Calculated properties

Compound  Method  Computed energy gap of the bottom layer [eV]  Computed energy gap of the top layer [eV]
bilayer with arsenene on top of WSTe  HSE06 with r2SCAN's spin-orbit shift  1.649  2.117